First-principles data

At the RPBE level, an ordered alloy with Sb on 1 of 8 N sites in AlN [P63mc] (wurtzite structure, neutral Al8N7Sb cell of symmetry P3m1) shows a lattice constant a_avg expressed for the parent unit cell of 3.308 Å and an average lattice constant ⟨c⟩ in terms of the host cell of 5.303 Å.